| Crystal | System | Method | Remark | Result |
|---|---|---|---|---|
| Si2=N• dangling bond near the Si3N4/polar GaN interfaces | 5.5 Å into the amorphous Si3N4 from interface 1, the Ga face, (0001), of GaN against Si3N4, total charge 0, reaction: N• + H2 → N-H + H | RPBE | one path at one site in one model; the released atom ends up bonded, not free; the start is hardly a minimum; not checked against measurements | forward activation energy 0.00 eV; energy of reaction (final minus initial state) -1.02 eV |
| gas-phase reaction P(NEt2)3 → PH(NEt2)2 + EtN=CHMe | - | transition-state theory on CCSD(T)//PBE0-D3(BJ) | not checked against measurements | log10 k∞ (s⁻¹) at 200 °C -15.5; log10 k∞ (s⁻¹) at 300 °C -10.4; log10 k∞ (s⁻¹) at 400 °C -6.8 |